Computed values

Crystal & Symmetry & Case & Method & Result \\
\hline
B2 VMn & - & -3% biaxial strain parallel to (001) & DFT-PBEsol & density 8.044 g/cm³; mean distance to the nearest neighbour 2.423 Å; shortest distance from V to its first shell of neighbours 2.423 Å; longest distance from V to its first shell of neighbours 2.423 Å; strain normal to the (001) plane 1.717 % \\
TiRuIrAl & P4mm & +1.5% uniaxial strain along [001] & DFT-PBEsol & mean transverse strain -0.372 % \\